## adsorbed SiI3OCH3 on Si-terminated TaSi2(10-12)
optB88-vdW//rev-vdW-DF2 results
remark: the same calculation in rev-vdW-DF2 missed its lab check
adsorption energy (negative values indicate binding): -0.78 eV
formation energy with gas-phase CH4, H2O, SiH4, HI and H2 molecules as reference: -2.67 eV

## Sr(C5Me5)2 adsorbed on bare Cu(111), coverage 0.67 per nm², intact
vdW-DF2 results
remark: the same calculation in r2SCAN+rVV10 missed its lab check
E_ads (negative for stable adsorption): -0.87 eV

## additional CO on Mo(110) already covered with 12.5 CO/nm², 1.12 nm² cell
optB88-vdW//rev-vdW-DF2 results
remark: the same calculation in rev-vdW-DF2 missed its lab check on clean surfaces
adsorption energy (negative values indicate binding): -0.93 eV
change in adsorption energy relative to the clean surface (positive = weaker binding): 0.98 eV

## Hf(NMe2)4 adsorbed on hydroxylated monoclinic HfO2(-111), with 2.3 terminal OH and 2.3 bridging OH per nm², coverage 0.76 per nm², intact
HSE06-D3//r2SCAN+rVV10 results
remark: not checked against measurements; at best metastable, as a reacted form is lower in r2SCAN+rVV10
E_ads (negative for stable adsorption): -3.15 eV

## tBuOH adsorbed on a free monolayer of MoS2, coverage 0.72 per nm², intact
HSE06-D3//r2SCAN+rVV10 results
remark: not checked against measurements
E_ads (negative for stable adsorption): -0.43 eV

## CH4 adsorbed on monolayer WS2 (freestanding), coverage 0.72 per nm², intact
RPBE-D3//r2SCAN+rVV10 results
remark: not checked against measurements
E_ads (negative for stable adsorption): -0.15 eV

## thiophene adsorbed on bare Cu2O(111), coverage 0.81 per nm², intact
HSE06-D3//r2SCAN+rVV10 results
remark: not checked against measurements
E_ads (negative for stable adsorption): -1.48 eV

## O2 on unpassivated MgO(100), coverage 0.71 per nm², intact
RPBE-D3//r2SCAN+rVV10 results
remark: not checked against measurements
E_ads (negative for stable adsorption): -0.09 eV

## AlMe2Cl adsorbed on amorphous Al2O3 with 7.2 F per nm², coverage 0.90 per nm², intact
HSE06-D3//r2SCAN+rVV10 results
remark: not checked against measurements; one small patch, and a learned potential made the glass; counts from the monomer, though the vapour can be largely dimers; the surface is metastable, as it has a lower form; a bond of the surface opens
E_ads (negative for stable adsorption): -2.00 eV

## F(ads) on bare Nb(110), atomic adsorption, coverage 0.81 per nm²
r2SCAN+rVV10 results
remark: this method missed its lab check
E_ads (negative for stable adsorption): -5.91 eV
adsorption energy relative to ½ F2: -5.05 eV

## 2,2,6,6-tetramethyl-3,5-heptanedione (enol) adsorbed on bare β-Mo2N(001), coverage 0.69 per nm², intact
vdW-DF2 results
remark: the same calculation in r2SCAN+rVV10 missed its lab check; the surface is metastable, as it has a lower form
E_ads (negative for stable adsorption): -1.82 eV

## N2 adsorbed on Si-terminated tetragonal WSi2(112)
optB88-vdW//rev-vdW-DF2 results
remark: the same calculation in rev-vdW-DF2 missed its lab check
adsorption energy (negative values indicate binding): -0.16 eV
formation energy relative to NH3(g) and H2(g): 1.38 eV

## SiCl4 at the OH-terminated 4H-SiC(0001) surface, one OH per topmost Si, coverage 1.02 per nm², intact
ωB97M-V//r2SCAN+rVV10 results
remark: not checked against measurements; an idealized termination
E_ads (negative for stable adsorption): -0.42 eV

## trimethyl(pyrrolidino)silane adsorbed on amorphous SiO2 with 4.1 OH per nm², coverage 0.69 per nm², intact
RPBE-D3//r2SCAN+rVV10 results
remark: the same calculation in r2SCAN+rVV10 missed its lab check; one small patch, and a learned potential made the glass; the surface is metastable, as it has a lower form; at best metastable, as a reacted form is lower in r2SCAN+rVV10
E_ads (negative for stable adsorption): -1.20 eV

## H2O adsorbed on Si-terminated tetragonal MoSi2(112) precovered with 14.5 O per nm², 1.24 nm² cell
r2SCAN+rVV10//rev-vdW-DF2 results
remark: the same calculation in rev-vdW-DF2 missed its lab check on clean surfaces; the surface itself rearranges; the layer has a lower arrangement that the search missed; may include a further rebuilding of the surface
adsorption energy (negative values indicate binding): -1.42 eV
change in adsorption energy relative to the clean surface (positive = weaker binding): -0.86 eV

## MeSH adsorbed on bare TiN(100), coverage 0.86 per nm², intact
RPBE results
remark: the same calculation in r2SCAN+rVV10 missed its lab check
E_ads (negative for stable adsorption): -0.13 eV

## SiHCl3 adsorbed on Ru(0001)
rev-vdW-DF2 results
remark: this method missed its lab check; some starts fell apart, so it may be short-lived
adsorption energy (negative values indicate binding): -0.57 eV
ΔE_form with HCl, SiH4 and H2 gases as the energy reference: -2.99 eV

## CF2 on hydroxylated hexagonal La2O3(0001) at 10.0 OH nm⁻², coverage 0.83 per nm², intact
r2SCAN+rVV10 results
remark: not checked against measurements; one of several forms of this termination; the surface is metastable, as it has a lower form; at best metastable, as a reacted form is lower in r2SCAN+rVV10; a bond of the surface opens
E_ads (negative for stable adsorption): -1.77 eV

## CH2NH_ad on N-term. ε-TaN(10-11)
RPBE//rev-vdW-DF2 results
remark: the same calculation in rev-vdW-DF2 missed its lab check
adsorption energy (negative values indicate binding): -2.44 eV
ΔE_form with CH4, NH3 and H2 gases as the energy reference: 0.02 eV

## CO adsorbate on a bare m-ZrO2(-111) slab, coverage 0.75 per nm², intact
r2SCAN+rVV10 results
E_ads (negative for stable adsorption): -0.56 eV

## SiMe3(OMe) adsorbed on bare anatase TiO2(101), coverage 0.86 per nm², intact
RPA+rSE@PBEsol//r2SCAN+rVV10 results
remark: not checked against measurements
E_ads (negative for stable adsorption): -1.30 eV

## EtOH adsorbed on Si(100)-(2×1), with one OH and one H on each dimer, and every OH on the same side of the row, coverage 0.85 per nm², intact
ωB97M-V//r2SCAN+rVV10 results
remark: not checked against measurements
E_ads (negative for stable adsorption): -0.77 eV

## MoO2Cl2 on unpassivated In0.5Ga0.5As(110), coverage 0.69 per nm², intact
RPBE-D3//r2SCAN+rVV10 results
remark: the same calculation in r2SCAN+rVV10 missed its lab check; the alloy is an ordered stand-in
E_ads (negative for stable adsorption): -1.33 eV

## cyclo[CH2CH2CH2CHCH] adsorbed on Si-terminated PtSi(011) (axes b < a < c)
optB88-vdW//rev-vdW-DF2 results
remark: the same calculation in rev-vdW-DF2 missed its lab check
adsorption energy (negative values indicate binding): -1.85 eV
formation energy relative to CH4(g) and H2(g): 2.95 eV

## NH3 on fluorinated bixbyite In2O3(111) (3.4 bridging F/nm²), coverage 0.56 per nm², intact
r2SCAN+rVV10 results
remark: not checked against measurements
E_ads (negative for stable adsorption): -1.34 eV

## TiI3(ads) on TiSi(210) (Si-term., b < c < a)
optB88-vdW//rev-vdW-DF2 results
remark: the same calculation in rev-vdW-DF2 missed its lab check
adsorption energy (negative values indicate binding): -3.71 eV
formation energy referenced to solid Ti and gas-phase HI and H2: -6.33 eV

## SiI4 on Si0.5Ge0.5(100)-(2×1):H, one H on every dimer atom, coverage 0.82 per nm², intact
rev-vdW-DF2//r2SCAN+rVV10 results
remark: not checked against measurements; one random arrangement of the alloy
E_ads (negative for stable adsorption): -0.46 eV

## MeOH adsorbed on hydroxylated wurtzite ZnO(0001), with 5.6 bridging OH per nm², coverage 0.92 per nm², intact
HSE06-D3//r2SCAN+rVV10 results
remark: not checked against measurements; the slab has an unscreened polarization field; a bond of the surface opens
E_ads (negative for stable adsorption): -1.33 eV

## SiMe4 adsorbed on Ir(111), with a quarter layer of O in fcc hollows (2×2), coverage 0.98 per nm², intact
vdW-DF2 results
remark: not checked against measurements
E_ads (negative for stable adsorption): -0.46 eV

## H2O adsorbate on OH/NH-terminated β-Si3N4(0001) (6.0 OH nm⁻², 6.0 NH nm⁻²), coverage 0.67 per nm², intact
ωB97M-V//r2SCAN+rVV10 results
remark: not checked against measurements; the surface is metastable, as it has a lower form
E_ads (negative for stable adsorption): -0.58 eV

## SiCl4 on the pristine SrO-terminated (001) surface of tetragonal SrTiO3, coverage 0.83 per nm², intact
r2SCAN+rVV10 results
remark: not checked against measurements; the real surface's reconstruction is left out; a bond of the surface opens
E_ads (negative for stable adsorption): -3.31 eV

## adsorbed Si2Cl6 on Ni–Si-terminated NiSi(010) (lattice constants ordered b < a < c)
r2SCAN+rVV10//rev-vdW-DF2 results
remark: the same calculation in rev-vdW-DF2 missed its lab check
adsorption energy (negative values indicate binding): -0.64 eV
ΔE_form with HCl, SiH4 and H2 gases as the energy reference: -5.56 eV